Relaxed structures from a DFT study of CH2CH adsorbed on Ir(100)

They can include metastable forms and reference structures, such as a clean host or a free molecule. Learned potentials proposed many of the starting structures, and made any amorphous part.

A slab (C2H3Ir80), relaxed in rev-vdW-DF2 with the first 48 atoms held:
85
Lattice="10.9144 0 0 0 10.9144 0 0 0 22.5" pbc="T T F"
Ir 0 0 6
Ir 2.729 0 6
Ir 5.457 0 6
Ir 8.186 0 6
Ir 0 2.729 6
Ir 2.729 2.729 6
Ir 5.457 2.729 6
Ir 8.186 2.729 6
Ir 0 5.457 6
Ir 2.729 5.457 6
Ir 5.457 5.457 6
Ir 8.186 5.457 6
Ir 0 8.186 6
Ir 2.729 8.186 6
Ir 5.457 8.186 6
Ir 8.186 8.186 6
Ir 1.364 1.364 7.929
Ir 4.093 1.364 7.929
Ir 6.822 1.364 7.929
Ir 9.55 1.364 7.929
Ir 1.364 4.093 7.929
Ir 4.093 4.093 7.929
Ir 6.822 4.093 7.929
Ir 9.55 4.093 7.929
Ir 1.364 6.822 7.929
Ir 4.093 6.822 7.929
Ir 6.822 6.822 7.929
Ir 9.55 6.822 7.929
Ir 1.364 9.55 7.929
Ir 4.093 9.55 7.929
Ir 6.822 9.55 7.929
Ir 9.55 9.55 7.929
Ir 0 0 9.859
Ir 2.729 0 9.859
Ir 5.457 0 9.859
Ir 8.186 0 9.859
Ir 0 2.729 9.859
Ir 2.729 2.729 9.859
Ir 5.457 2.729 9.859
Ir 8.186 2.729 9.859
Ir 0 5.457 9.859
Ir 2.729 5.457 9.859
Ir 5.457 5.457 9.859
Ir 8.186 5.457 9.859
Ir 0 8.186 9.859
Ir 2.729 8.186 9.859
Ir 5.457 8.186 9.859
Ir 8.186 8.186 9.859
Ir 1.361 1.365 11.815
Ir 4.093 1.366 11.825
Ir 6.824 1.365 11.835
Ir 9.552 1.363 11.826
Ir 1.363 4.092 11.826
Ir 4.1 4.098 11.815
Ir 6.822 4.088 11.829
Ir 9.545 4.1 11.814
Ir 1.366 6.82 11.813
Ir 4.095 6.821 11.813
Ir 6.821 6.82 11.814
Ir 9.55 6.822 11.808
Ir 1.366 9.55 11.818
Ir 4.101 9.544 11.812
Ir 9.545 9.543 11.809
Ir 6.821 9.557 11.822
Ir 5.446 2.733 13.646
Ir 2.734 5.469 13.638
Ir 5.453 5.459 13.64
Ir 8.185 5.475 13.637
Ir 10.913 5.481 13.638
Ir 2.732 8.175 13.635
Ir 5.457 8.184 13.637
Ir 8.19 8.185 13.636
Ir 10.911 8.176 13.634
Ir 5.453 10.909 13.642
Ir 8.195 10.898 13.642
Ir 0.022 2.739 13.74
Ir 2.714 2.727 13.694
Ir 8.185 2.735 13.662
Ir 0.02 10.899 13.698
Ir 2.722 10.905 13.693
H 9.52 2.798 14.86
C 1.371 0.619 15.181
C 1.404 2.062 15.193
H 1.368 0.052 16.124
H 1.434 2.604 16.149

A slab (C2H3Ir80), relaxed in rev-vdW-DF2 with the first 48 atoms held:
85
Lattice="10.9144 0 0 0 10.9144 0 0 0 22.5" pbc="T T F"
Ir 0 0 6
Ir 2.729 0 6
Ir 5.457 0 6
Ir 8.186 0 6
Ir 0 2.729 6
Ir 2.729 2.729 6
Ir 5.457 2.729 6
Ir 8.186 2.729 6
Ir 0 5.457 6
Ir 2.729 5.457 6
Ir 5.457 5.457 6
Ir 8.186 5.457 6
Ir 0 8.186 6
Ir 2.729 8.186 6
Ir 5.457 8.186 6
Ir 8.186 8.186 6
Ir 1.364 1.364 7.929
Ir 4.093 1.364 7.929
Ir 6.822 1.364 7.929
Ir 9.55 1.364 7.929
Ir 1.364 4.093 7.929
Ir 4.093 4.093 7.929
Ir 6.822 4.093 7.929
Ir 9.55 4.093 7.929
Ir 1.364 6.822 7.929
Ir 4.093 6.822 7.929
Ir 6.822 6.822 7.929
Ir 9.55 6.822 7.929
Ir 1.364 9.55 7.929
Ir 4.093 9.55 7.929
Ir 6.822 9.55 7.929
Ir 9.55 9.55 7.929
Ir 0 0 9.859
Ir 2.729 0 9.859
Ir 5.457 0 9.859
Ir 8.186 0 9.859
Ir 0 2.729 9.859
Ir 2.729 2.729 9.859
Ir 5.457 2.729 9.859
Ir 8.186 2.729 9.859
Ir 0 5.457 9.859
Ir 2.729 5.457 9.859
Ir 5.457 5.457 9.859
Ir 8.186 5.457 9.859
Ir 0 8.186 9.859
Ir 2.729 8.186 9.859
Ir 5.457 8.186 9.859
Ir 8.186 8.186 9.859
Ir 1.369 1.368 11.823
Ir 4.087 1.369 11.832
Ir 6.815 1.371 11.827
Ir 9.553 1.368 11.819
Ir 1.369 4.09 11.815
Ir 4.097 4.098 11.84
Ir 6.83 4.093 11.813
Ir 9.557 4.09 11.815
Ir 1.358 6.827 11.802
Ir 4.09 6.821 11.815
Ir 6.805 6.8 11.838
Ir 9.542 6.825 11.81
Ir 6.822 9.546 11.812
Ir 1.358 9.556 11.808
Ir 4.092 9.552 11.815
Ir 9.547 9.553 11.816
Ir 0 0 13.636
Ir 0.015 2.729 13.641
Ir 8.206 2.727 13.635
Ir 2.68 5.492 13.623
Ir 8.207 5.457 13.639
Ir 10.907 5.463 13.632
Ir 2.72 8.193 13.633
Ir 5.455 8.196 13.638
Ir 8.187 8.187 13.638
Ir 10.913 8.188 13.633
Ir 2.72 10.901 13.637
Ir 5.46 10.892 13.634
Ir 8.189 10.911 13.641
Ir 5.53 2.669 13.747
Ir 2.716 2.759 13.739
Ir 5.474 5.505 13.704
C 4.036 2.881 15.275
H 4.597 5.005 15.349
C 5.023 3.921 15.445
H 3.972 2.115 16.058
H 5.73 3.875 16.28

A slab (C2H3Ir80), relaxed in rev-vdW-DF2 with the first 48 atoms held:
85
Lattice="10.9144 0 0 0 10.9144 0 0 0 22.5" pbc="T T F"
Ir 0 0 6
Ir 2.729 0 6
Ir 5.457 0 6
Ir 8.186 0 6
Ir 0 2.729 6
Ir 2.729 2.729 6
Ir 5.457 2.729 6
Ir 8.186 2.729 6
Ir 0 5.457 6
Ir 2.729 5.457 6
Ir 5.457 5.457 6
Ir 8.186 5.457 6
Ir 0 8.186 6
Ir 2.729 8.186 6
Ir 5.457 8.186 6
Ir 8.186 8.186 6
Ir 1.364 1.364 7.929
Ir 4.093 1.364 7.929
Ir 6.822 1.364 7.929
Ir 9.55 1.364 7.929
Ir 1.364 4.093 7.929
Ir 4.093 4.093 7.929
Ir 6.822 4.093 7.929
Ir 9.55 4.093 7.929
Ir 1.364 6.822 7.929
Ir 4.093 6.822 7.929
Ir 6.822 6.822 7.929
Ir 9.55 6.822 7.929
Ir 1.364 9.55 7.929
Ir 4.093 9.55 7.929
Ir 6.822 9.55 7.929
Ir 9.55 9.55 7.929
Ir 0 0 9.859
Ir 2.729 0 9.859
Ir 5.457 0 9.859
Ir 8.186 0 9.859
Ir 0 2.729 9.859
Ir 2.729 2.729 9.859
Ir 5.457 2.729 9.859
Ir 8.186 2.729 9.859
Ir 0 5.457 9.859
Ir 2.729 5.457 9.859
Ir 5.457 5.457 9.859
Ir 8.186 5.457 9.859
Ir 0 8.186 9.859
Ir 2.729 8.186 9.859
Ir 5.457 8.186 9.859
Ir 8.186 8.186 9.859
Ir 1.363 1.369 11.816
Ir 4.094 1.365 11.812
Ir 6.821 1.363 11.816
Ir 9.547 1.361 11.812
Ir 1.362 4.096 11.823
Ir 4.098 4.087 11.812
Ir 6.819 4.097 11.823
Ir 9.541 4.085 11.809
Ir 1.362 6.829 11.819
Ir 4.09 6.82 11.821
Ir 6.82 6.82 11.827
Ir 9.553 6.815 11.827
Ir 6.822 9.546 11.821
Ir 9.562 9.537 11.828
Ir 1.374 9.558 11.822
Ir 4.097 9.553 11.815
Ir 2.735 0.01 13.638
Ir 5.455 0.002 13.639
Ir 8.184 0.004 13.638
Ir 10.912 0.025 13.634
Ir 2.731 2.72 13.637
Ir 5.454 2.727 13.637
Ir 8.188 2.727 13.638
Ir 10.91 2.727 13.636
Ir 8.195 5.449 13.641
Ir 5.451 5.452 13.641
Ir 5.447 8.188 13.64
Ir 8.17 8.186 13.639
Ir 0.014 5.459 13.711
Ir 2.721 5.456 13.696
Ir 2.732 8.188 13.699
Ir 10.859 8.23 13.723
C 1.366 6.058 15.177
C 1.47 7.526 15.263
H 0.302 8.095 15.415
H 1.385 5.468 16.106
H 1.827 7.96 16.214
